Computed values

| crystal | space group | case | method | onset of strong absorption (10 per μm) [eV] | reflectance at 589 nm [%] | refractive index at 589 nm | extinction coefficient at 589 nm | refractive index at 193 nm | extinction coefficient at 193 nm | measured |
|---|---|---|---|---|---|---|---|---|---|---|
| YLuAl2O6 | P-3m1 | - | PBE0-1/3 | 8.234 | 7.645 | 1.764 | 0.000 | 1.952 | 0.000 | - |
| BaCu2Se2 | Pnma | +3% biaxial strain in the (001) plane, other dimensions held | evGW@r2SCAN | 2.297 | 28.38 | 3.237 | 0.355 | 2.390 | 1.868 | - |
| SbGaO2Se | P4mm | +0.75% biaxial strain in the (001) plane | r2SCAN0 | 3.848 | 20.82 | 2.678 | 0.000 | 2.546 | 1.807 | - |
| AlAsSiS | P3m1 | -1% biaxial strain in the (0001) plane | rev-vdW-DF2 | 2.518 | 32.77 | 3.668 | 0.181 | 1.621 | 2.987 | - |
| RbAgC2 | P4_2/mmc | on the lattice of CsAgC2 | HSE06 hybrid DFT | 4.183 | 6.901 | 1.713 | 0.000 | 1.387 | 0.603 | - |
| MgZn5Se6 | R32 | - | DFT (PBEsol) | 2.388 | 28.02 | 3.227 | 0.256 | 1.925 | 2.033 | - |
| CdSnP2 | P-4m2 | - | r2SCAN meta-GGA | 1.536 | 31.33 | 3.339 | 0.789 | 1.464 | 2.459 | CdSnP2 (chalcopyrite, I-42d): refractive index 3.1 (at 1600 nm) |
| ordered Cd0.5Zn0.5S0.5Se0.5 | P6_3mc | - | Hartree-Fock | 8.756 | 8.681 | 1.835 | 0.000 | 2.013 | 0.000 | - |
| Ta2O5 | C2/m | +4.5% shear strain between [001] and [010] | B3LYP | 5.527 | 9.214 | 1.872 | 0.000 | 2.285 | 0.647 | unstrained Ta2O5 (phase not stated): refractive index 2.24 (single crystal, at 514.5 nm) |
| CaBF5 | Pmn2_1 | - | DFT (PBEsol) | 8.307 | 3.997 | 1.500 | 0.000 | 1.631 | 0.000 | - |
| GeZrO3 | Pm-3m | - | TM | 2.475 | 30.70 | 3.462 | 0.270 | 1.445 | 1.536 | - |
| CaPbTe2 | P4/mmm | - | r2SCAN meta-GGA | 1.748 | 52.68 | 5.506 | 2.053 | 1.183 | 2.032 | - |
| CsPbI3 | Cmcm | +1.6% biaxial strain in the (001) plane, other dimensions held | DFT (PBEsol) | 2.561 | 22.05 | 2.771 | 0.002 | 1.804 | 1.198 | unstrained CsPbI3 (phase not stated): refractive index 2.46 (at 435 nm) |
| SiC2N4 | Pn-3m | +3.6% biaxial strain in the (111) plane | r2SCAN+rVV10 | 4.843 | 7.047 | 1.723 | 0.000 | 1.708 | 1.248 | - |
| AgH4WNSe4 | I-4 | on the lattice of AgH4WNS4 | HSE06+D3 | 2.186 | 32.49 | 3.641 | 0.187 | 1.812 | 1.300 | - |
| cubic PbZrO3 | Pm-3m | - | evGW0@r2SCAN | 3.760 | 19.32 | 2.568 | 0.000 | 2.602 | 1.675 | PbZrO3 (Pbam): refractive index 2.18 (at 589 nm, middle principal value) |